First-principles data

Ta2Rh2GaSb in I-42d, tetragonal by r2SCAN+SOC (remark: The undoped crystal's own electrons and holes change the coefficient by 10 μV/K or more up to 10¹⁹ per cm³ at 900 K, and the second set's often at heavier doping and lower temperature too. Those values, of which some even have their sign reversed, hang on the gap, and on giving electrons and holes the same relaxation time. HSE06 gives these bands a gap of 1.27 eV) -> undoped conductivity over relaxation time (a, 600 K) 0.0015 ×10¹⁸ per Ω m s, undoped conductivity over relaxation time (a, 900 K) 0.056 ×10¹⁸ per Ω m s, undoped conductivity over relaxation time (c, 600 K) 0.00074 ×10¹⁸ per Ω m s, undoped conductivity over relaxation time (c, 900 K) 0.030 ×10¹⁸ per Ω m s